{"formula": "SrZr3C2N2", "sg": "R-3m", "case": "(0001) surface", "xc": "r2SCAN", "remark": "on (0001), with the saddle 0.77 eV below the gas", "dissociative adsorption barrier of gas-phase NH₃ (r2SCAN) [eV]": 0.00}
{"formula": "(100) MgNi₄In surface", "sg": "F4̄3m", "xc": "r2SCAN", "remark": "on (100), with the saddle 0.06 eV below the gas", "dissociative adsorption barrier of gas-phase NH₃ (r2SCAN) [eV]": 0.00}
{"formula": "(112) TiFeNi₄Al₂ surface", "sg": "P4/mmm", "xc": "r2SCAN", "remark": "on (112), with the saddle 0.49 eV below the gas", "dissociative adsorption barrier of gas-phase NH₃ (r2SCAN) [eV]": 0.00}
{"formula": "(100) La₄BiAs₃ surface", "sg": "I4/mmm", "xc": "r2SCAN", "remark": "on (100), N next to La, H to As and La", "dissociative adsorption barrier of gas-phase NH₃ (r2SCAN) [eV]": 0.47, "E_a(NH₃* dissociation, r2SCAN) [eV]": 1.27, "r2SCAN transition-state energy for NH₃ dissociation [eV]": 0.47}
{"formula": "(101̄) Nd₅CSe₄ surface", "sg": "C2/m", "xc": "r2SCAN", "remark": "on (10−1), with the saddle 0.29 eV below the gas", "dissociative adsorption barrier of gas-phase NH₃ (r2SCAN) [eV]": 0.00}
{"formula": "(100) Sn₃Si surface", "sg": "I4̄2d", "xc": "r2SCAN", "remark": "on (100), N next to Si, H to Sn", "dissociative adsorption barrier of gas-phase NH₃ (r2SCAN) [eV]": 0.53, "E_a(NH₃* dissociation, r2SCAN) [eV]": 1.38, "r2SCAN transition-state energy for NH₃ dissociation [eV]": 0.53, "E_ads(dissociated NH₃, adjacent fragments, r2SCAN) [eV]": -0.67}
{"formula": "(101) HfCu₆Zn₂Al₂Si₂ surface", "sg": "Immm", "xc": "r2SCAN", "remark": "on the HfCu2Al2 side of (101), with the saddle 0.38 eV below the gas", "dissociative adsorption barrier of gas-phase NH₃ (r2SCAN) [eV]": 0.00}
{"formula": "(010) LiCa₂Ge₃ surface", "sg": "Pnnm", "xc": "r2SCAN", "remark": "on (010), N next to Ca, H to Ca and Ge", "dissociative adsorption barrier of gas-phase NH₃ (r2SCAN) [eV]": 0.36, "E_a(NH₃* dissociation, r2SCAN) [eV]": 1.13, "r2SCAN transition-state energy for NH₃ dissociation [eV]": 0.36, "E_ads(dissociated NH₃, adjacent fragments, r2SCAN) [eV]": -0.14}
{"formula": "Ba4SrAs4", "sg": "Cmce", "case": "(001) surface", "xc": "r2SCAN", "remark": "on (001), with the saddle 0.01 eV below the gas", "dissociative adsorption barrier of gas-phase NH₃ (r2SCAN) [eV]": 0.00}
{"formula": "(001) YCu₆Al₆ surface", "sg": "Immm", "xc": "r2SCAN", "remark": "on the Al side of (001), with the saddle 0.12 eV below the gas", "dissociative adsorption barrier of gas-phase NH₃ (r2SCAN) [eV]": 0.00}
{"formula": "(101) VNi₁₄Si surface", "sg": "P4/mmm", "xc": "r2SCAN", "remark": "on the VNi7 side of (101), with the saddle 0.31 eV below the gas", "dissociative adsorption barrier of gas-phase NH₃ (r2SCAN) [eV]": 0.00}
{"formula": "(111) CrB-type tantalum monoboride surface", "xc": "r2SCAN", "remark": "on (111), with the saddle 0.35 eV below the gas", "dissociative adsorption barrier of gas-phase NH₃ (r2SCAN) [eV]": 0.00}